At the r2SCAN+rVV10 level, a slab model of the orthorhombic Pca21 HfO₂ (101) surface (free-standing, 6 cation layers) (polar axis c, bare) (remark: not checked against measurements; it may have no barrier to the lower form; only metastable) shows a mean bond length of O bound to 2 cations (at the polarization's negative face) of 1.98 Å, a mean Bader charge of O bound to 2 cations (at the polarization's negative face) of -1.24 e, a mean bond length of O bound to 3 cations (at the polarization's negative face) of 2.11 Å and a mean Bader charge of O bound to 3 cations (at the polarization's negative face) of -1.30 e.
At the r2SCAN+rVV10 level, a slab model of the orthorhombic Pca21 Hf₀.₅Zr₀.₅O₂ (001) surface (free-standing, 5 cation layers) (polar axis c, Hf and Zr in alternate planes, bare, faces named by its polarization as cut) (remark: not checked against measurements; the film left that phase as it relaxed, and what it became depends on the search) shows a mean bond length of O bound to 2 cations (at the polarization's negative face) of 2.02 Å, a mean Bader charge of O bound to 2 cations (at the polarization's negative face) of -1.27 e, a mean bond length of O bound to 3 cations (at the polarization's negative face) of 2.09 Å and a mean Bader charge of O bound to 3 cations (at the polarization's negative face) of -1.32 e.